Calculated properties

When MoO2Cl2 adsorbed on a full inhibitor layer of aniline (bound by aniline + OH* → C6H6N* + H2O; 3.4 per nm²) on a-SiO2 slab with 4.1 surface OH per nm² (1.45 nm² cell) is calculated with r2SCAN+rVV10 (remark: one patch of a glass that a learned potential made; the slab has a lower form), the shortest distance from the molecule's O to an inhibitor's H is 2.47 Å, the height of the precursor's Mo above the undisturbed layer's top heavy atom is -0.2 Å and the net Bader charge of the adsorbed molecule is -0.05 e.
We ran r2SCAN+rVV10 on MoO2Cl2 adsorbed on a full inhibitor layer of hexafluoroacetylacetone (enol) (bound by Hhfac → C5HO2F6* + ½ H2; 2.8 per nm²) on bare TiN(100) (1.78 nm² cell) (remark: its electronic state is in doubt) and found that its shortest distance from the molecule's O to an inhibitor's H is 2.19 Å, its height of the precursor's Mo above the undisturbed layer's top heavy atom is 1.3 Å and its net Bader charge of the adsorbed molecule is -0.07 e.
When tricarbonyl(trimethylenemethane)ruthenium adsorbed on a full inhibitor layer of bis(dimethylamino)dimethylsilane (bound by SiMe2(NMe2)2 → SiC6H17N2* + ½ H2; 1.9 per nm²) on bare Ru(0001) surface (1.57 nm² cell) is calculated with r2SCAN+rVV10, the shortest distance from the molecule's O to an inhibitor's H is 2.48 Å, the height of the precursor's Ru above the undisturbed layer's top heavy atom is 1.5 Å and the net Bader charge of the adsorbed molecule is -0.04 e.
When Mo(CO)6 adsorbed on a full inhibitor layer of bis(dimethylamino)dimethylsilane (bound by SiMe2(NMe2)2 → SiC6H17N2* + ½ H2; 2.0 per nm²) on bare Mo(110) surface (1.54 nm² cell) is calculated with r2SCAN+rVV10, the shortest distance from the molecule's O to an inhibitor's H is 2.56 Å, the height of the precursor's Mo above the undisturbed layer's top heavy atom is 2.1 Å and the net Bader charge of the adsorbed molecule is -0.20 e.
We ran r2SCAN+rVV10 on MoO2Cl2 adsorbed on a full inhibitor layer of 2,2,6,6-tetramethyl-3,5-heptanedione (enol) (bound by Hthd + NH2* → C11H19O2* + NH3; 1.7 per nm²) on amorphous Si3N4 with 4.3×10¹⁴ cm⁻² NH2 and 4.3×10¹⁴ cm⁻² NH (1.16 nm² cell) (remark: one patch of a glass that a learned potential made; the slab has a lower form) and found that its shortest distance from the molecule's O to an inhibitor's H is 2.54 Å, its height of the precursor's Mo above the undisturbed layer's top heavy atom is 1.4 Å and its net Bader charge of the adsorbed molecule is -0.07 e.
When Mo(CO)6 adsorbed on a full inhibitor layer of pyridine (bound by pyridine → C5H4N* + ½ H2; 4.7 per nm²), less one molecule per cell, on bare W(110) surface (1.48 nm² cell) is calculated with r2SCAN+rVV10, the shortest distance from the molecule's O to an inhibitor's H is 2.57 Å, the height of the precursor's Mo above the undisturbed layer's top heavy atom is 2.5 Å and the net Bader charge of the adsorbed molecule is -0.07 e.
When MoO2Cl2 adsorbed on a full inhibitor layer of butylphosphonic acid (bound by BuPO3H2 → PC4H10O3* + ½ H2; 5.4 per nm²) on bare Cu(111) surface (1.48 nm² cell) is calculated with r2SCAN+rVV10, the shortest distance from the molecule's O to an inhibitor's H is 2.41 Å, the height of the precursor's Mo above the undisturbed layer's top heavy atom is 2.8 Å and the net Bader charge of the adsorbed molecule is -0.21 e.
We ran r2SCAN+rVV10 on tricarbonyl(trimethylenemethane)ruthenium adsorbed on a full inhibitor layer of butylphosphonic acid (bound by BuPO3H2 + OH* → PC4H10O3* + H2O; 3.3 per nm²), less one molecule per cell, on amorphous HfO2 with 6.7 OH per nm² (1.19 nm² cell) (remark: one patch of a glass that a learned potential made) and found that its shortest distance from the molecule's O to an inhibitor's H is 1.99 Å, its height of the precursor's Ru above the undisturbed layer's top heavy atom is -0.7 Å and its net Bader charge of the adsorbed molecule is 0.00 e.